First-principles data

body-centered orthorhombic beryllium hydride was studied in r2SCAN+rVV10, where its density equals 0.80 g/cm³ and its cohesive energy equals 2.95 eV/atom. In experiments on BeH2 (amorphous), the density is 0.65 g/cm³ (298 K).
ordered Mg0.5Zn0.5S in #115 was studied in r2SCAN+rVV10, where its density equals 3.06 g/cm³, its energy above competing phases equals 46 meV/atom and its cohesive energy equals 3.70 eV/atom.
La3Ni2In3 in #12 was studied in r2SCAN, where its density equals 7.30 g/cm³, its energy above competing phases equals 23 meV/atom, its cohesive energy equals 4.09 eV/atom and its states at Fermi level equals 0.61 per eV per atom.
Within r2SCAN, LiZnBO3 in Cc is found to have a density of 3.71 g/cm³, an energy above competing phases of 11 meV/atom and a cohesive energy of 5.20 eV/atom.
Within r2SCAN, YCu4Al2 in Cmmm is found to have a density of 5.99 g/cm³, an energy above competing phases of 135 meV/atom, a cohesive energy of 4.09 eV/atom and a states at Fermi level of 0.49 per eV per atom.
Within r2SCAN, Nb3N2 in #167 is found to have a density of 8.20 g/cm³, an energy above competing phases of 34 meV/atom, a cohesive energy of 6.91 eV/atom and a states at Fermi level of 0.51 per eV per atom.
quadruple perovskite NdCu3Fe4O12 was studied in r2SCAN+U+rVV10, where its density equals 6.19 g/cm³ and its energy above competing phases equals 15 meV/atom.
Within r2SCAN, Sc2Re2B2C in #12 is found to have a density of 9.25 g/cm³, an energy above competing phases of 47 meV/atom, a cohesive energy of 6.76 eV/atom and a states at Fermi level of 0.18 per eV per atom.
L21 ScCu2In was studied in r2SCAN+rVV10, where its density equals 7.49 g/cm³, its energy above competing phases equals 8 meV/atom, its cohesive energy equals 4.14 eV/atom and its states at Fermi level equals 0.35 per eV per atom.
ZnIn2Te4 in I-4 was studied in r2SCAN+rVV10, where its density equals 5.69 g/cm³ and its cohesive energy equals 2.88 eV/atom. In experiments on it, the density is 5.82 g/cm³ (direct experimental density, not x-ray).
Mn4Fe2Ga3 in #12 was studied in r2SCAN, where its density equals 7.59 g/cm³, its energy above competing phases equals 61 meV/atom, its cohesive energy equals 3.54 eV/atom and its states at Fermi level equals 0.40 per eV per atom.
Within r2SCAN+rVV10, Ca2OI2 in #72 is found to have a density of 4.01 g/cm³, an energy above competing phases of 52 meV/atom and a cohesive energy of 4.41 eV/atom.